[HSE12] rhombohedral Mg2SeI2 (R-3m): calculated bandgap energy = 3.78 eV
[r2SCAN] L10 CoPt (P4/mmm), Ti substitutional on Pt, substituted fraction x = 1/16 (remark: doubtful): D(E) averaged from about 0.4 eV below to about 0.4 eV above EF = 0.843 states/eV per atom, near-EF spin polarization = -62.66 %, total spin moment ms of the cell = 36.18 μ_B, highest spin moment of any atom = 2.142 μ_B
[AM05] LaZnGa3, (100) surface slab, with a thickness of about 9 Å: electron work function = 3.77 eV
[HSE03] tetragonal BaCa2Au2 (I4/mmm), Cu substitutional on Au, substituted fraction x = 1/10: D(E) averaged from about 0.4 eV below to about 0.4 eV above EF = 0.620 states/eV per atom
[LDA] monoclinic Ga2Te3Se2 (C2/m): volume per atom = 26.7 Å3/atom
[WC] Sr2Pd2Bi3 (C2/m), (100) surface, 15.9 Å film: D(E) averaged from about 0.2 eV below to about 0.2 eV above EF = 0.365 states/eV per atom
[r²SCAN+rVV10] monoclinic Se4TeO (C2): 50th-percentile optical transition energy = 3.374 eV
[PBE0] tetragonal CsMg4As3 (P4/mmm): calculated largest spacing between adjacent energy levels near the Fermi level = 2.462 eV, calculated energy gap between occupied and unoccupied states = 2.462 eV
[HSE06] cubic Zr4Rh4SbAs3 (P-43m): ΔEf = -1.30 eV/atom
[PBEsol] monoclinic PbCd3S3Se (Cm): a = 28.56 angstrom, lattice parameter b = 4.245 angstrom, unit cell dimension c = 7.512 angstrom
[TM] ZrTi2N (Cmmm), neutral Zr interstitial, 36-atom cell, from the pure elements (remark: doubtful: it includes the strain energy of another functional's geometry): E_f = 5.75 eV
[r2SCAN] Sc2ZnO4 (Fd-3m), Cu substituting for Zn, 1 in 4: a = 8.725 angstrom, average distance from the dopant site to its 4 nearest neighbors = 2.016 angstrom, per-atom volume change ΔV/V0 = -0.062 %
[r²SCAN+D3(BJ)] monoclinic PdNb2S6 (C2/m): D(E) averaged from about 0.4 eV below to about 0.4 eV above EF = 0.138 states/eV per atom
[HSE06] orthorhombic TaV2Ge6 (C222), Hf substitutional on vanadium, substituted fraction x = 1/8: energy of substitution = -0.66 eV
[r2SCAN] rhombohedral Ga4Al2N3As2P (R3): ΔEf = -0.43 eV/atom
[PBEsol] Ag7Cu2 (P-1), (100) surface, 9.6 Å film (remark: doubtful: a label or description may not fit the structure that was computed): surface energy σ = 1.29 J m-2